DFT results

Task: estimate the r²SCAN result for AuZn3 (space group Pm-3n).
Answer: density 10.79 g/cm³, energy above competing phases -23 meV/atom, cohesive energy 2.14 eV/atom and states at Fermi level 0.25 per eV per atom

Q: What does r²SCAN give for HfNi4Zn (space group F-43m)?
A: The density is 10.64 g/cm³, the energy above competing phases is 21 meV/atom, the cohesive energy is 4.81 eV/atom and the states at Fermi level is 0.69 per eV per atom.

Q: What does r²SCAN give for NaAuCl4 (space group Cmc21)?
A: The density is 3.65 g/cm³, the energy above competing phases is 26 meV/atom and the cohesive energy is 2.59 eV/atom.

Q: What does r²SCAN give for AgAlF6 (space group R-3)?
A: The density is 4.40 g/cm³, the energy above competing phases is 60 meV/atom and the cohesive energy is 3.92 eV/atom.

Q: What does r²SCAN give for K2NaSrCaY3Mn4O16 (space group P-1)?
A: The density is 4.78 g/cm³, the energy above competing phases is 37 meV/atom and the cohesive energy is 5.45 eV/atom.

Task: estimate the PBEsol result for WO3 (space group P6/m).
Answer: density 6.75 g/cm³ and energy above competing phases 7 meV/atom
Experiment gives WO3 (P21/c) a density of 7.16 g/cm³.

Q: What does r²SCAN give for LiSr3CdAsS3 (space group R3m)?
A: The density is 4.02 g/cm³, the energy above competing phases is 31 meV/atom and the cohesive energy is 4.00 eV/atom.

Q: What does PBEsol give for Zr3Ta6C7 (space group P-31m)?
A: The density is 11.80 g/cm³, the energy above competing phases is 19 meV/atom and the states at Fermi level is 0.41 per eV per atom.

Q: What does r²SCAN give for Mn2Ir3Pt2 (space group I4/mmm)?
A: The density is 17.83 g/cm³, the cohesive energy is 5.95 eV/atom and the states at Fermi level is 0.612 per eV per atom.

Q: What does r²SCAN give for CuZr4Se4S4 (space group F-43m)?
A: The density is 4.64 g/cm³, the energy above competing phases is 28 meV/atom, the cohesive energy is 5.27 eV/atom and the states at Fermi level is 0.34 per eV per atom.

Q: What does r²SCAN give for WTcIr2 (space group P4/mmm)?
A: The density is 19.08 g/cm³, the energy above competing phases is 76 meV/atom, the cohesive energy is 7.42 eV/atom and the states at Fermi level is 0.62 per eV per atom.

Task: estimate the r²SCAN+rVV10 result for Y2Ge3Te6 (space group C2/m).
Answer: density 5.72 g/cm³, energy above competing phases 81 meV/atom and cohesive energy 3.99 eV/atom

Task: estimate the r²SCAN result for SiC (space group Pm).
Answer: density 3.18 g/cm³ and cohesive energy 6.32 eV/atom
In experiments on SiC (phase not stated), the density is 3.21 g/cm³ (pore-free) and the cohesive energy is 6.34 eV per atom (bulk 3D crystal).

Q: What does r²SCAN give for Hf9Si8N16 (space group P-31m)?
A: The density is 8.28 g/cm³, the energy above competing phases is 126 meV/atom, the cohesive energy is 6.59 eV/atom and the states at Fermi level is 0.07 per eV per atom.

Q: What does r²SCAN give for BaTi30Mo6N39 (space group Cm)?
A: The density is 5.76 g/cm³, the energy above competing phases is 35 meV/atom, the cohesive energy is 6.42 eV/atom and the states at Fermi level is 0.36 per eV per atom.

Task: estimate the r²SCAN+rVV10 result for Ga3SbAs2 (space group Imm2).
Answer: density 5.46 g/cm³ and cohesive energy 3.34 eV/atom

Q: What does r²SCAN+rVV10 give for Mg2HgZn2S5 (space group C2)?
A: The density is 4.15 g/cm³, the energy above competing phases is 40 meV/atom and the cohesive energy is 3.38 eV/atom.

Q: What does HSEsol give for Zn16Ge15BiSb31Te (space group P1)?
A: The density is 5.73 g/cm³ and the energy above competing phases is 48 meV/atom.

Q: What does PBEsol give for Cu8TiTe4I4 (space group F-43m)?
A: The density is 6.24 g/cm³ and the energy above competing phases is 49 meV/atom.

Task: estimate the r²SCAN result for Li2MgSiS4 (space group Pmn21).
Answer: density 2.00 g/cm³, energy above competing phases -4 meV/atom and cohesive energy 4.01 eV/atom

Q: What does r²SCAN give for In2P3N7 (space group P-421m)?
A: The density is 5.36 g/cm³, the energy above competing phases is 25 meV/atom and the cohesive energy is 4.46 eV/atom.

Task: estimate the r²SCAN result for InGaF4 (space group Pnma).
Answer: density 4.81 g/cm³ and cohesive energy 4.01 eV/atom

Q: What does r²SCAN+rVV10 give for Nb3S4 (space group P-1)?
A: The density is 5.43 g/cm³, the energy above competing phases is 36 meV/atom, the cohesive energy is 5.94 eV/atom and the states at Fermi level is 0.26 per eV per atom.

Q: What does r²SCAN+rVV10 give for PbGe6O14 (space group C2/m)?
A: The density is 7.05 g/cm³, the energy above competing phases is 35 meV/atom and the cohesive energy is 4.96 eV/atom.